At the rev-vdW-DF2 level, Sc(cyclo[CCHCHCHCH])(Me-amd)Cp adsorbed on Al/Sc-terminated Al3Sc(111) (Me-amd: N,N'-dimethylacetamidinate) shows a total net Bader charge summed over the adsorbate atoms of -1.05 e, an adsorbate-induced work function change, one adsorbate per 2.03 nm² of -0.72 eV and a highest adsorbate normal-mode frequency (harmonic approximation) of 3149 cm-1.